* Rb$_2$TiTeO$_6$ (R3): derived from HSE06, and from the study of self-trapping (r²SCAN, with the carrier's self-interaction removed), with any spin-orbit correction calculated bandgap with any SOC correction, minus the depth of the electron polaron level 2.82 eV
* RbNbSBr$_4$ (C2): derived from HSE06, and from the study of self-trapping (r²SCAN, with the carrier's self-interaction removed), with any spin-orbit correction calculated bandgap with any SOC correction, minus the depth of the electron polaron level 2.06 eV